First-principles data

## YCoGe2 (yttrium cobalt germanide) [Cmcm, #63]
DFT-r2SCAN results
rms displacement at 298 K (Ge, a): 0.097 Å
rms displacement at 298 K (Ge, b): 0.078 Å
rms displacement at 298 K (Ge, c): 0.079 Å

## BaMg3(P2O7)2 [P21/c, #14]
DFT-r2SCAN results
rms displacement at 298 K (P, a): 0.065 Å
rms displacement at 298 K (P, b): 0.071 Å
rms displacement at 298 K (P, c): 0.062 Å
rms displacement at 298 K (O, a): 0.085 Å
rms displacement at 298 K (O, b): 0.089 Å
rms displacement at 298 K (O, c): 0.084 Å

## orthorhombic perovskite scandium chromite
r2SCAN+U results
rms displacement at 298 K (O, a): 0.069 Å
rms displacement at 298 K (O, b): 0.080 Å
rms displacement at 298 K (O, c): 0.072 Å

## MgFeGaO4 (magnesium iron gallium oxide) [Imma, #74]
r2SCAN+U results
rms displacement at 298 K (Ga, a): 0.067 Å
rms displacement at 298 K (Ga, b): 0.059 Å
rms displacement at 298 K (Ga, c): 0.063 Å
rms displacement at 298 K (O, a): 0.070 Å
rms displacement at 298 K (O, b): 0.069 Å
rms displacement at 298 K (O, c): 0.069 Å

## MnCrO4 (manganese chromate) [Cmcm, #63]
r2SCAN+U results
rms displacement at 298 K (Mn, a): 0.090 Å
rms displacement at 298 K (Mn, b): 0.091 Å
rms displacement at 298 K (Mn, c): 0.080 Å
rms displacement at 298 K (Cr, a): 0.069 Å
rms displacement at 298 K (Cr, b): 0.078 Å
rms displacement at 298 K (Cr, c): 0.083 Å

## MnGaAlO4 (manganese gallium aluminum oxide) [Cmcm, #63]
r2SCAN+U results
rms displacement at 298 K (Al, a): 0.075 Å
rms displacement at 298 K (Al, b): 0.065 Å
rms displacement at 298 K (Al, c): 0.072 Å
rms displacement at 298 K (O, a): 0.087 Å
rms displacement at 298 K (O, b): 0.073 Å
rms displacement at 298 K (O, c): 0.080 Å

## AgInSbSe4 [Imma, #74]
r2SCAN+rVV10 results
rms displacement at 298 K (Ag, a): 0.156 Å
rms displacement at 298 K (Ag, b): 0.182 Å
rms displacement at 298 K (Ag, c): 0.150 Å
rms displacement at 298 K (In, a): 0.153 Å
rms displacement at 298 K (In, b): 0.134 Å
rms displacement at 298 K (In, c): 0.158 Å

## Sr4Mn3O10 (strontium manganese oxide) [Cmce, #64]
r2SCAN+U results
rms displacement at 298 K (Sr, a): 0.082 Å
rms displacement at 298 K (Sr, b): 0.071 Å
rms displacement at 298 K (Sr, c): 0.104 Å
rms displacement at 298 K (Mn, a): 0.060 Å
rms displacement at 298 K (Mn, b): 0.063 Å
rms displacement at 298 K (Mn, c): 0.059 Å

## Ba(NO3)Cl [Pnma, #62]
DFT-r2SCAN results
rms displacement at 298 K (Cl, a): 0.129 Å
rms displacement at 298 K (Cl, b): 0.118 Å
rms displacement at 298 K (Cl, c): 0.128 Å
rms displacement at 298 K (O, a): 0.152 Å
rms displacement at 298 K (O, b): 0.149 Å
rms displacement at 298 K (O, c): 0.164 Å

## ZrPO4 [Cm, #8]
DFT-r2SCAN results
rms displacement at 298 K (O, a): 0.091 Å
rms displacement at 298 K (O, b): 0.100 Å
rms displacement at 298 K (O, c): 0.105 Å

## BaLaMnNbO6 [P1, #1]
r2SCAN+U results
rms displacement at 298 K (Ba, a): 0.079 Å
rms displacement at 298 K (Ba, b): 0.079 Å
rms displacement at 298 K (Ba, c): 0.080 Å
rms displacement at 298 K (La, a): 0.083 Å
rms displacement at 298 K (La, b): 0.086 Å
rms displacement at 298 K (La, c): 0.087 Å

## ordered W0.875Mo0.125Se2 [P-6m2, #187]
r2SCAN+rVV10 results
rms displacement at 298 K (W, c): 0.075 Å
rms displacement at 298 K (W, perpendicular to c): 0.061 Å
rms displacement at 298 K (Mo, c): 0.075 Å
rms displacement at 298 K (Mo, perpendicular to c): 0.061 Å
rms displacement at 298 K (Se, c): 0.079 Å
rms displacement at 298 K (Se, perpendicular to c): 0.072 Å

## Zn2AlCr3Se8 (zinc aluminum chromium selenide) [R-3m, #166]
DFT-r2SCAN results
rms displacement at 298 K (Se, c): 0.081 Å
rms displacement at 298 K (Se, perpendicular to c): 0.082 Å

## BiIn2S4 (bismuth indium sulfide) [P4/nnc, #126]
r2SCAN+rVV10 results
rms displacement at 298 K (Bi, c): 0.119 Å
rms displacement at 298 K (Bi, perpendicular to c): 0.121 Å
rms displacement at 298 K (In, c): 0.094 Å
rms displacement at 298 K (In, perpendicular to c): 0.149 Å
rms displacement at 298 K (S, c): 0.126 Å
rms displacement at 298 K (S, perpendicular to c): 0.125 Å

## YAl3O6 (yttrium aluminum oxide) [C2/c, #15]
DFT-r2SCAN results
rms displacement at 298 K (O, a): 0.071 Å
rms displacement at 298 K (O, b): 0.072 Å
rms displacement at 298 K (O, c): 0.070 Å

## LaScSi (lanthanum scandium silicide) [I4/mmm, #139]
DFT-r2SCAN results
rms displacement at 298 K (La, c): 0.082 Å
rms displacement at 298 K (La, perpendicular to c): 0.087 Å
rms displacement at 298 K (Sc, c): 0.105 Å
rms displacement at 298 K (Sc, perpendicular to c): 0.093 Å
rms displacement at 298 K (Si, c): 0.088 Å
rms displacement at 298 K (Si, perpendicular to c): 0.088 Å

## Ba7Ir(BO3)6 [R-3, #148]
DFT-r2SCAN results
rms displacement at 298 K (O, c): 0.099 Å
rms displacement at 298 K (O, perpendicular to c): 0.108 Å

## Ba3LaRhO6 (barium lanthanum rhodium oxide) [R-3c, #167]
DFT-r2SCAN results
rms displacement at 298 K (Ba, c): 0.082 Å
rms displacement at 298 K (Ba, perpendicular to c): 0.081 Å
rms displacement at 298 K (La, c): 0.064 Å
rms displacement at 298 K (La, perpendicular to c): 0.075 Å
rms displacement at 298 K (Rh, c): 0.058 Å
rms displacement at 298 K (Rh, perpendicular to c): 0.064 Å

## AlPSe4 [P-42c]
r2SCAN+rVV10 results
rms displacement at 298 K (Al, c): 0.156 Å
rms displacement at 298 K (Al, perpendicular to c): 0.134 Å
rms displacement at 298 K (P, c): 0.135 Å
rms displacement at 298 K (P, perpendicular to c): 0.122 Å
rms displacement at 298 K (Se, c): 0.163 Å
rms displacement at 298 K (Se, perpendicular to c): 0.144 Å

## YRu2Si2 (yttrium ruthenium silicide) [I4/mmm, #139]
DFT-r2SCAN results
rms displacement at 298 K (Y, c): 0.078 Å
rms displacement at 298 K (Y, perpendicular to c): 0.078 Å
rms displacement at 298 K (Ru, c): 0.067 Å
rms displacement at 298 K (Ru, perpendicular to c): 0.054 Å
rms displacement at 298 K (Si, c): 0.070 Å
rms displacement at 298 K (Si, perpendicular to c): 0.064 Å

## Ce-Rh-In compound Ce2RhIn8 [P4/mmm, #123]
DFT-r2SCAN results
rms displacement at 298 K (Ce, c): 0.077 Å
rms displacement at 298 K (Ce, perpendicular to c): 0.076 Å
rms displacement at 298 K (Rh, c): 0.086 Å
rms displacement at 298 K (Rh, perpendicular to c): 0.078 Å
rms displacement at 298 K (In, c): 0.096 Å
rms displacement at 298 K (In, perpendicular to c): 0.102 Å

## Rb2KNi2F7 (rubidium potassium nickel fluoride) [I4/mmm, #139]
r2SCAN+U results
rms displacement at 298 K (Rb, c): 0.106 Å
rms displacement at 298 K (Rb, perpendicular to c): 0.110 Å
rms displacement at 298 K (K, c): 0.113 Å
rms displacement at 298 K (K, perpendicular to c): 0.117 Å
rms displacement at 298 K (Ni, c): 0.079 Å
rms displacement at 298 K (Ni, perpendicular to c): 0.075 Å

## CH5FO4PSc [P212121, #19]
r2SCAN+rVV10 results
rms displacement at 298 K (C, a): 0.172 Å
rms displacement at 298 K (C, b): 0.119 Å
rms displacement at 298 K (C, c): 0.139 Å
rms displacement at 298 K (P, a): 0.104 Å
rms displacement at 298 K (P, b): 0.092 Å
rms displacement at 298 K (P, c): 0.096 Å

## Rb4Fe2O5 (rubidium iron oxide) [C2/c, #15]
r2SCAN+U results
rms displacement at 298 K (Rb, a): 0.139 Å
rms displacement at 298 K (Rb, b): 0.138 Å
rms displacement at 298 K (Rb, c): 0.147 Å
rms displacement at 298 K (Fe, a): 0.113 Å
rms displacement at 298 K (Fe, b): 0.096 Å
rms displacement at 298 K (Fe, c): 0.113 Å